Computed values

| Compound | Symmetry | Case | Functional | Remark | Result |
|---|---|---|---|---|---|
| W | Im3̄m | S interstitial migration, highest-energy TS for 3D migration, S neighbors: 6 W | r²SCAN | rough, from a coarse k-mesh | relaxation volume 19.0 Å^3 |
| RuAl | Pm3̄m | point defect Hf_Al | PBEsol | not checked against measurements | formation energy relative to the most stable Hf site in the extreme Ru-rich limit, where a native defect has zero formation energy 0.00 eV; formation energy relative to the most stable Hf site in the extreme Al-rich limit, where a native defect has zero formation energy 0.00 eV; formation energy above that of the most favorable Hf site, for chemical potentials at the middle of their allowed range 0.00 eV |
| (0001) surface of β-Si₃N₄ bearing 6.0 NH₂ and 6.0 NH per square nanometer | - | band of the free N-H stretch of weakly hydrogen-bonded NH2 bonded to Hf and Si (one mode per cell) at the reacting site before the step N-HfCl3* + NH3 → N-HfCl2(NH2)* + HCl (earlier: HfCl4 binds at N-H and loses Cl as HCl), slab model with a cell area of 1.5 nm² | rev-vdW-DF2 | not checked against measurements | IR band intensity per simulation cell (electric field along the surface normal) 0.3 km/mol |
| gaseous MgCl(SH) | - | name: chloro(sulfanyl)magnesium | ωB97M-V//ωB97X-D3(BJ) | - | Mg(3s) character of the attached electron's orbital at the anion's equilibrium geometry 59 %; S(3p) character of the attached electron's orbital at the anion's equilibrium geometry 8 %; Cl(3p) character of the attached electron's orbital at the anion's equilibrium geometry 5 %; contribution from outside the free atoms' occupied shells to the extra electron's orbital in the optimised anion 24 %; excess-electron orbital RMS radius (optimised anion) 2.4 Å |